Formula & Case & Theory & Remark & Result \\
\hline
silicon-I & Pd$_\text{Si}$ defect, net spin 0 μB at charge +2 and 1 μB at charge +1 & DD-r²SCAN & such barriers missed their lab check, and real ones can be far lower & non-radiative electron-capture barrier by Marcus theory, starting from charge state +2 2.02 eV; height of the crossing point above the initial-state minimum in the configuration coordinate diagram, hole capture at q = +1 0.02 eV; E$_b$ (Marcus), hole capture, q = +1 0.02 eV \\
non-crystalline InGaZnO$_4$ & O atom (of a hydroxyl; neighbours Ga at 1.92 Å (which has 4 O), Zn at 2.16 Å (5 O); H at 0.975 Å; 0.97 Å from the defect) at interstitial H (charge +1; as a hydroxyl; nearest metals Ga at 2.3 Å, Zn at 2.4 Å, Zn at 2.6 Å, In at 2.8 Å and In at 2.8 Å) & LAK on r²SCAN geometries & such values missed their lab check; a learned potential made the glass; includes a lasting rearrangement of the glass & ¹⁷O quadrupolar coupling constant C_Q -5.66 MHz; asymmetry parameter η of the electric field gradient tensor 0.57 \\
gas-phase reaction HfCp(NMe2)3 → HfCpH(NMe2)2 + MeN=CH2 & - & r²SCAN-D4//PBE0-D3(BJ) & not checked against measurements & enthalpy of activation at 298 K (one step) 189.6 kJ mol⁻¹ \\
θ-alumina & (Vac$_\text{O}$–Vac$_\text{O}$) defect complex, in its lowest form at each charge & DD-r²SCAN & not checked against measurements & lowest principal value of the elastic dipole tensor for q = +2, E$_F$ = E$_{VBM}$ (positive = expansive) -2.1 eV; intermediate principal value of the elastic dipole tensor (positive = expansive) for charge state +2, Fermi level at the VBM 1.8 eV; highest elastic dipole principal value for the defect with charge +2, Fermi level at the top of the valence band (expansion positive) 7.7 eV \\
amorphous TiO$_2$ with 4.1 OH per 100 Å² of surface & MoCl5 adsorbed on a full inhibitor layer of aniline (bound by aniline + OH* → C6H6N* + H2O; 2.7 per nm²), 1.46 nm² cell & HSE06-D3(BJ)//r²SCAN+rVV10 & not checked against measurements; includes a rearrangement of the surface; its electronic state is in doubt; one patch of a glass that a learned potential made & non-dissociative adsorption energy (negative if bound) -1.70 eV \\
unsupported 6-cation-layer (100) slab cleaved from ferroelectric o-HfO$_2$ (Pca21) & polar axis c, with 1 NH3 taken up on each face per 25 Å² cell & one-shot HSE06 on r²SCAN+rVV10 orbitals and geometries & not checked against measurements; sensitive to the arrangement of H; the k-mesh can miss a band edge & χ (from bulk CBM, face with higher E$_{vac}$) 1.25 eV; E$_{vac}$ − E$_{CBM}$(bulk) at the face with the lower vacuum level 0.03 eV \\
BuSH adsorbed on bare TiN(100) & coverage 0.86 per nm², intact & rev-vdW-DF2 & the same calculation in r2SCAN+rVV10 missed its lab check & adsorption energy, defined as E(adsorbate/surface) − E(surface) − E(free adsorbate) -0.93 eV \\
Rh(acac)3-based thermal ALD of rhodium on rhodium (111) with H$_2$O$_2$ as the reactant gas & doses: 10 Pa for 2 s then 100 Pa for 10 s, with 5 s purges, acac: acetylacetonate & a mean-field microkinetic model on r²SCAN+rVV10//rev-vdW-DF2 (worse than guessing on published processes) & this model missed its lab check; the model has no sink for the precursor's carbon, so any that stays limits growth; no sign that the precursor is stable; the slab's lower magnetic state isn't used & upper edge of the ALD window within the scanned range of 50 to 400 °C 400 °C \\